[PBEsol] tetragonal PtAu2In (P4/mmm, No. 123): lowest zone-centre optic mode frequency (negative when imaginary) = 73.30 cm^-1
[PBEsol] hexagonal NaPd3B (P6/mmm, No. 191): lowest zone-centre optic mode frequency (negative when imaginary) = 84.55 cm^-1
[HISS] orthorhombic CoPdAgIn (Pmmm, No. 47), +4.5% shear strain between [001] and [010]: lowest zone-centre optic mode frequency (negative when imaginary) = 99.78 cm^-1
[PBEsol] SrNbNO2 (P4mm), +4.5% shear strain between [100] and [001]: lowest zone-centre optic mode frequency (negative when imaginary) = 129.5 cm^-1, average high-frequency dielectric constant = 5.738, long-wavelength index of refraction (isotropic average) = 2.395
[PBEsol] cubic Cs2RbScF6 (Fm-3m, No. 225): lowest zone-centre optic mode frequency (negative when imaginary) = -56.18 cm^-1, average high-frequency dielectric constant = 2.324, long-wavelength index of refraction (isotropic average) = 1.524, birefringence Δn (ne − no) = 0.000
[r2SCAN] rhombohedral CuGePTe (R3m, No. 160): lowest zone-centre optic mode frequency (negative when imaginary) = 54.72 cm^-1
[PBEsol] ZnSn2 (C2/m): lowest zone-centre optic mode frequency (negative when imaginary) = 25.28 cm^-1
[HSE06] LaAg2Al2 (I4/mmm), +0.75% biaxial strain in the (110) plane: lowest zone-centre optic mode frequency (negative when imaginary) = 59.19 cm^-1
[r2SCAN] monoclinic ordered Sc0.25In0.25Al0.5N (P2/m, No. 10): lowest zone-centre optic mode frequency (negative when imaginary) = 156.1 cm^-1, lattice thermal conductivity at 300 K, averaged over x, y and z = 14.62 W/(m·K), average lattice thermal conductivity of the isotopically pure crystal at 300 K = 14.64 W/(m·K)
[MACE-MPA-0+D3(BJ) (machine-learned potential)] cubic CsKTe (F-43m, No. 216): lowest zone-centre optic mode frequency (negative when imaginary) = 78.05 cm^-1
[MACE-MPA-0 (machine-learned potential)] Ti3C (R-3c): lowest zone-centre optic mode frequency (negative when imaginary) = 107.5 cm^-1
[HSE06] cubic Pd7Ag (Fm-3m, No. 225): lowest zone-centre optic mode frequency (negative when imaginary) = 92.98 cm^-1